Computed values

band alignment (HSE06, as a correction to r2SCAN+rVV10) run on zircon-type ScVO4 in I41/amd, (100) surface, atoms: as cut, against: InP finished: HSE06 conduction band offset relative to InP = -0.30 eV, HSE06 hole injection barrier from InP = 3.04 eV, HSE06 limiting barrier height for carriers from InP = -0.30 eV
DFT-r2SCAN run on K16Na16SiO3(TeO3)15 in P3, No. 143 finished: theoretical bandgap energy = 3.89 eV
DFT-r2SCAN run on (1-11) MnGa2 surface in P-1, No. 2 finished: work function φ = 4.19 eV
r2SCAN+rVV10 run on MgGeP2 in I-42d, face: (2 1 1) finished: average surface energy of the equilibrium crystal shape = 0.97 J/m^2, fraction of the Wulff shape covered by the predominant {hkl} family = 41 %, ECS flatness = 1.04, elongation of the Wulff shape = 1, Wulff crystal sphericity = 0.95, formation energy of a 5 nm nanoparticle = -0.222 eV per atom
r2SCAN+U run on Ti7RuSi8O28 in P1, No. 1 (remark: the magnetic order is undecided) finished: magnetization M = 0.00 μB/atom
the study of adsorption in HSE06 (starting from r2SCAN+rVV10's structures) run on (001) AgCd2AlTe4 surface in I-42m, No. 121, slab: large finished: E_ads of CO (HSE06) = -0.03 eV
DFT-HSE06 run on Sr3Al2O6 in R-3 finished: magnetization M = 0.00 μB/atom
G0W0 from r2SCAN run on Sr3MoO6 in R-3, No. 148 finished: theoretical fundamental band gap from G₀W₀ = 4.48 eV
r2SCAN+U run on spinel Ni2GeO4, neutral oxygen vacancy (VO) finished: net magnetic moment of the vacancy supercell relative to the pristine supercell = 0.00 μ_B
r2SCAN+rVV10 run on ZrAsTe in Immm finished: ΔE_f = -1.04 eV per atom
DFT-r2SCAN run on Ca5CdO6 in C2/m finished: V/N = 13.6 Å^3/atom
DFT-r2SCAN run on Ta2ReOs in Fm-3m, No. 225, dilute-limit Cu incorporation finished: solution enthalpy ΔH_sol of copper = -0.15 eV, Cu solution enthalpy at saturation = -0.15 eV, relaxation volume of the Cu solute = -4.7 Å^3, heat of solution at saturation minus that from the element = 0.00 eV
r2SCAN+U run on RbFeF4 in P4/mmm, No. 123 finished: theoretical minimum vertical gap between the valence and conduction bands = 3.62 eV
DFT-HSE06 run on ilmenite-type NaBiO3 finished: theoretical bandgap energy = 2.69 eV [observed: band gap = 2.6 eV]
DFT-r2SCAN run on (010) Cd2Ta2O7 surface in C2/m, No. 12 finished: γ_surf = 0.71 J/m^2
DFT-r2SCAN run on (0001) Zr2O surface in P-31m, No. 162 finished: γ_surf = 1.68 J/m^2
DFT-r2SCAN run on GdPt2Sn in P6_3/mmc, No. 194 finished: density ρ = 13.50 g/cc, energy relative to competing phases = -25 meV per atom, cohesion energy = 5.69 eV per atom, density of states at the Fermi energy = 0.45 per eV per atom
r2SCAN+rVV10 run on (211) Hg2Ir2O7 surface in Fd-3m, No. 227 finished: work function φ = 6.05 eV
r2SCANh run on Zn16Nb7PN24 in Pm, No. 6 finished: theoretical E_g (with SOC) = 3.07 eV, density ρ = 5.83 g/cc, energy relative to competing phases = 9 meV per atom
DFT-r2SCAN run on MnCo4Ge6 in I-42m, No. 121, dilute-limit Sn incorporation finished: solution enthalpy ΔH_sol of tin = 0.31 eV, Sn solution enthalpy at saturation = 0.31 eV, relaxation volume of the Sn solute = 5.5 Å^3
DFT-r2SCAN run on Hf4Ru5In in P4/mmm, (105) surface finished: γ_surf = 2.45 J/m^2
DFT-HSE06 run on CoGeTe in Pbca, No. 61 finished: theoretical minimum vertical gap between the valence and conduction bands = 0.87 eV [observed: band gap = 0.6 eV (orthorhombic, approximate)]
DFT-HSE06 run on Ti8V15O52(PO4) in R3, No. 146 finished: theoretical bandgap energy = 3.46 eV
r2SCAN+rVV10 run on MgHg2S3 in Imm2, No. 44 finished: ΔE_f = -0.67 eV per atom